r2SCAN predicts that ThNa<sub>2</sub>F<sub>6</sub> (P-62m) has a volume per atom of 13.0 A^3/atom.
r2SCAN predicts that NiO<sub>2</sub>H (Cmc2<sub>1</sub>) (remark: the magnetic order is undecided) has a magnetic moment per atom of 0.00 μB/atom.
r2SCAN+U predicts that KCoF4 (C2/m) has a magnetic moment per atom of 0.00 μB/atom.
r2SCAN+U predicts that Ca2CoFeO6 (P21/c) has a mass per unit volume of 4.54 g/cm3 and a DOS at the Fermi level of 0.02 per eV per atom.
r2SCAN gives Co<sub>11</sub>Th (I4<sub>1</sub>/amd) a maximum local moment m<sub>max</sub> of 1.95 Bohr magnetons, a saturation magnetization of 1.38 T, an absolute value of the spin polarization at E<sub>F</sub> of 47 % and an energy of the lowest non-ferromagnetic order relative to the ferromagnetic state of 226 meV per magnetic atom.
r2SCAN+rVV10 gives Mn<sub>12</sub>F<sub>23</sub> (Imm2) a maximum local moment m<sub>max</sub> of 4.22 Bohr magnetons, a saturation magnetization of 0.03 T and an energy of the lowest non-ferromagnetic order relative to the ferromagnetic state of -23 meV per magnetic atom.
r2SCAN predicts that Co<sub>9</sub>U<sub>3</sub>Ge<sub>2</sub>B<sub>4</sub> (P6/mmm) has an enthalpy of formation of -0.32 eV/atom.
HSE06 gives PdGeF<sub>6</sub> (R-3) a calculated band gap E<sub>g</sub> of 4.26 eV.